Task: estimate the RPBE//rev-vdW-DF2 result for niobium pentaiodide (NbI5) (P-1, no. 2) (remark: not checked against measurements; has imaginary modes).
Answer: ΔfH at T = 298 K, harmonic, referenced to Nb(s) + I2(g) at p(I2) = 1 bar -0.409 eV atom⁻¹

Q: What does r2SCAN ΔSCF on r2SCAN+rVV10 geometries give for a C atom (bonded to H, C and N; 1.5 Å above the adsorbate-free surface's top heavy atom) of intact adsorbed imidazole on hydroxylated monoclinic HfO2 (-111) facet with 2.3 terminal OH and 2.3 μ-OH groups per nm² (adsorption density 0.76 nm⁻²) (remark: not checked against measurements)?
A: The core-level C 1s binding-energy shift (relative to C bonded to H, C and N in gaseous imidazole, 1.37 and 1.37 Å from its heavy neighbours) is 0.39 eV, the initial-state part of the C 1s shift (relative to C bonded to H, C and N in gaseous imidazole, 1.37 and 1.37 Å from its heavy neighbours) is 1.58 eV and the final-state (screening) part of the C 1s shift (relative to C bonded to H, C and N in gaseous imidazole, 1.37 and 1.37 Å from its heavy neighbours) is -1.19 eV.

Q: What does r2SCAN+rVV10 give for the etch step (*N)SiF3 + PF5(g) → *N(PF4) + SiF4(g) (PF5 breaking the last Si-N back bond; once the site has reacted with 2 HF; the site also has a dative bond) on β-Si3N4(0001) with surface densities of 6.0 NH2/nm² and 6.0 NH/nm² (surface unit cell of 1.50 nm²) (remark: other bonds change too; the reference surface relaxed to a lower form)?
A: The zero-point energy correction to the activation barrier, relative to the adsorbed state is -0.02 eV, the ZPE correction to ETS (referenced to separated reactants) is 0.00 eV and the zero-point correction to ΔEr, non-interacting reactants to non-interacting products is -0.02 eV.

Q: What does RPBE//r2SCAN+rVV10 give for the removal of one surface atom as Ir(g) on Ir(111) slab, initially bare, with Cl surface coverage of 5.2 atoms per square nanometre (surface unit cell of 0.76 nm²) (remark: not checked against measurements; an upper bound)?
A: The energy cost of removal at the easiest site found, with any ligands abstracted from the surface is 6.65 eV.

Q: What does r2SCAN-D4//ωB97X-D3(BJ) give for the gas-phase dissociative ionization e⁻ + Hdmap → CH2NMe2 + CH3CHOH⁺ + 2 e⁻ (parent molecule: 1-dimethylamino-2-propanol)?
A: The thermochemical threshold Eth(0 K) is 9.80 eV.

Task: estimate the r2SCAN+rVV10 result for one H2 molecule in bond-switch-generated a-SiO2 of normal density (one amorphous cell, at its Si7O7 ring bottleneck, nearest atom 2.39 Å from the center in the gas-free matrix, minimum penetrant–matrix distance H–O 2.39 Å) (remark: the glass is a bond-switching model).
Answer: jump distance 5.6 Å, largest net host-atom displacement for the hop across the barrier 0.1 Å, single-hop migration barrier from the shallower site (coarser settings) 0.25 eV and activation energy for that single hop out of the deeper well (coarser computational settings) 0.28 eV

Task: estimate the HSE result for Al9Ni2Sr (P6/mmm, no. 191) (r2SCAN-relaxed structure).
Answer: a-axis ρ₀λ figure of merit in the constant-mean-free-path approximation 22.4 ×10⁻¹⁶ Ω m², ρ₀λ product along c (constant mean free path approximation) 16.0 ×10⁻¹⁶ Ω m² and ρ·λ (constant-MFP model, with ρ taken as 3/Tr σ) 19.7 ×10⁻¹⁶ Ω m²

Q: What does r2SCAN+rVV10 give for a single Al adatom on monolayer MoS2 under 1.5% of biaxial tension (remark: may depend on the cell and k-mesh)?
A: The d_min(adatom–S) at the lowest-energy adsorption site is 2.56 Å, the vertical adatom height in the most favourable adsorption site, referenced to the clean surface's outermost atom is 1.74 Å, the q_Bader at the most stable adsorption site is 1.02 e and the unsigned Hirshfeld spin moment of the adatom in its ground-state adsorption site is 0.01 μB.

Task: estimate the rev-vdW-DF2 result for CF2(ads) on Ru(0001) (remark: this method missed its lab check).
Answer: formation energy relative to HF(g), CH4(g) and H2(g) 1.95 eV

Q: What does r2SCAN+rVV10 give for Mo(100) slab, initially bare, with F surface coverage of 20.2 atoms per square nanometre (surface unit cell of 0.79 nm²) (remark: a rebuilt layer, which a real surface needn't reach; r2SCAN+rVV10's magnetism here may be an artefact)?
A: The number of back bonds broken in the simulation cell is 6.

Task: estimate the PBEsol + Kubo-Greenwood result for randomly placed interstitial C atoms in ruthenium aluminide (RuAl) (Pm-3m, no. 221) (N_defects/N_sites = 6.1/100, static ions, directional average) (remark: not checked against measurements).
Answer: residual (zero-temperature) resistivity 28.9 micro-ohm cm and ρ_res/c (c = defect concentration) 4.7 μΩ cm per % of sites

Task: estimate the HSE result for wurtzite-type AlN with zinc substituted on 12.5% and silicon on 12.5% of the cation sites (σ = 0, single SQS configuration, Al36Zn6Si6N48) (remark: the same calculation in r2SCAN+rVV10 missed its lab check).
Answer: thickness-extensional coupling factor squared, k_t² 4.9 %

Task: estimate the transition-state theory on optB88-vdW//r2SCAN+rVV10 result for Si2H6 adsorbed on clean Si0.5Ge0.5(100)-p(2×2) with buckled dimers (1.22 nm² surface unit cell) (remark: not checked against measurements; one random arrangement of the alloy).
Answer: activation energy of non-dissociative desorption at 250 °C (Arrhenius) 0.52 eV, log10 of the first-order rate constant for molecular desorption in s⁻¹ at 150 °C 9.6, log10 of the first-order rate constant for molecular desorption in s⁻¹ at 250 °C 10.8, log10 of the first-order rate constant for molecular desorption in s⁻¹ at 350 °C 11.6 and log10 of the first-order rate constant for molecular desorption in s⁻¹ at 450 °C 12.1

Task: estimate the r2SCAN+rVV10 result for Ca-doped monoclinic HfO2 (P21/c) with Ca on 3.12% of cation sites and charge-compensating vacancies on 1.56% of O sites (σ = 0, single SQS configuration, Hf31CaO63) (remark: not checked against measurements).
Answer: computed energy band gap (counting any defect levels) 4.25 eV

Task: estimate the CCSD(T)//PBE0-D3(BJ) result for the gas-phase reaction SnBr4 + H2S → SnBr3(SH) + HBr (remark: not checked against measurements; the barrier from the reactants' complex may be much higher).
Answer: one-step barrier height in enthalpy at 298 K with respect to the free reactants 90.8 kJ mol⁻¹

Q: What does r2SCAN-D4//ωB97X-D3(BJ) give for the gas-phase ion-pair formation e⁻ + GaMe(OiPr) → GaMe⁺ + OiPr⁻ + e⁻ (remark: not checked against measurements)?
A: The thermochemical threshold Eth(0 K) is 8.49 eV.

Task: estimate the HSE06 on r2SCAN geometries result for an In atom (neighbours O at 2.12, 2.16, 2.17, 2.20, 2.21 and 2.23 Å; nearest metal Ga at 2.91 Å; 4.23 Å from the defect) at an O vacancy (charge +1; the missing O was bonded to 1 In and 2 Ga; nearest metals Ga at 1.8 Å, Ga at 2.0 Å, In at 2.3 Å, In at 3.3 Å and Ga at 3.5 Å) in amorphous In-Ga oxide (In:Ga = 1:2) (remark: a learned potential made the glass; it may ionize in a larger cell; this form is never the stable one in HSE06).
Answer: s contribution to the local spin moment in the PAW sphere 0.005 electrons, α minus β p-electron population in the atom's PAW sphere 0.001 electrons and atomic d spin population ρd within the PAW radius 0.001 electrons

Q: What does GGA-PBEsol give for wz-GaN with Si and compensating vacancies on 18.8% and 6.25% of the cation lattice sites, respectively (σ = 0, single SQS configuration, Ga36Si9N48) (remark: the same calculation in r2SCAN+rVV10 missed its lab check)?
A: The ion-clamped dielectric constant perpendicular to c is 5.47 and the ε∞ (E ∥ c) is 5.63.

Q: What does RPBE ΔSCF on r2SCAN+rVV10 geometries give for a C atom (bonded to H, 2 C and Ru; one of 5 alike) of intact adsorbed (benzene)(1,3-cyclohexadiene)ruthenium on clean (100) surface of TiN (adsorption density 0.86 nm⁻²) (remark: not checked against measurements; partly dissociated, with a bond stretched by over 18%)?
A: The core-level C 1s binding-energy shift (relative to C bonded to H, 2 C and Ru in gaseous Ru(C6H6)(chd), 1.43, 1.52 and 2.16 Å from its heavy neighbours, after adding the adsorbate-free surface's work function) is -2.02 eV.

Q: What does ωB97M-V/SMD//B3LYP-D4 give for the aqueous-phase oxidation of Ge(SiH3)(OH)2-SiH3 (a cluster representing SiGe) at the Ge-Si bond by the ClO⁻ ion (3 extra explicit H2O, [etchant] = 1 M, multistep oxidation pathway) (remark: this method missed its lab check)?
A: The Gibbs free energy of association of the separated reactants into the reactant complex at 25 °C is 19.9 kJ mol⁻¹, the free energy of the Si–O bond-forming transition state TS1 relative to the isolated reactants at 25 °C is 36.1 kJ mol⁻¹, the G(intermediate) − G(separated reactants) with the bond still intact at 25 °C is 33.4 kJ mol⁻¹, the Gibbs energy of the second transition state relative to the separated reactants (Ge-O forms, Ge-Si breaks and O-Cl breaks, 25 °C) is 41.7 kJ/mol and the relative Gibbs energy of the post-reaction complex (25 °C, separated reactants as zero) is -420.9 kJ mol⁻¹.

Q: What does B2GP-PLYP-D3(BJ)//ωB97X-D3(BJ) give for the gas-phase dissociative electron attachment e⁻ + ZrCl(NH2)3 → Zr(NH2)3 + Cl⁻ (remark: not checked against measurements)?
A: The thermochemical threshold Eth(0 K) is 1.76 eV.

Q: What does r2SCAN on HSE06 geometries give for an aluminum–nitrogen divacancy (V_Al–V_N) in aluminum nitride (AlN) (charge -1, spin 1/2, about Cs symmetry, nucleus: N with 4 Al at 1.85 to 1.91 Å, 1.85 Å from the atom with the most spin, mean of 2 alike, the lower in isotropic coupling's size of 2 such)?
A: The quadrupolar coupling constant CQ for nitrogen-14 is 0.51 MHz and the site spin magnetisation (Voronoi-cell integration) is 0.026 electrons.

Q: What does ωB97M-V without VV10//ωB97X-D3(BJ) give for gaseous C6F6 (name: hexafluorobenzene)?
A: The μ is 0.00 D and the orientationally averaged static electronic polarizability is 10.7 Å^3.

Q: What does r2SCAN+rVV10 give for trimethylaluminum (TMA) on H-terminated Si(111) (one H per top-layer Si atom) (coverage 0.87 × 10¹⁴ cm⁻², molecular state) (remark: not checked against measurements)?
A: The E_ads (vs. ½ Al2Me6) is 0.16 eV.